Simulation summary

We ran r²SCAN on ScAuF4 (space group P4/mmm) and found that its enthalpy of formation is -2.84 eV per atom.

When AlGa3N4 (space group R3m, no. 160) is calculated with r²SCAN+D3(BJ)-ATM (remark: without LO-TO splitting), the top zone-centre optical mode is 791 cm-1.